Q: What does harmonic transition-state theory on RPBE//rev-vdW-DF2 give for the reaction Cu(dmap)* → Cu(CH3N(CH3)CH2C(CH3)O)* + H* on Cu(111) (dmap: 1-dimethylamino-2-propoxide) (remark: the barrier may be too low, as DFT didn't follow the whole path)?
A: The 200 °C forward rate constant, log10(k/s⁻¹) is 3.6, the 300 °C forward rate constant, log10(k/s⁻¹) is 5.4, the 400 °C forward rate constant, log10(k/s⁻¹) is 6.7 and the 300 °C reverse rate constant per site at unit coverages, log10(k/s⁻¹) is 2.5.

Task: estimate the LAK on r2SCAN geometries result for an O atom (bonded to 1 In and 3 Zn at 1.92 to 2.13 Å) in amorphous In-Zn oxide (In:Zn = 1:3) (defect-free, quenched sample 1) (remark: such values missed their lab check; a learned potential made the glass).
Answer: ¹⁷O quadrupolar coupling constant C_Q -2.86 MHz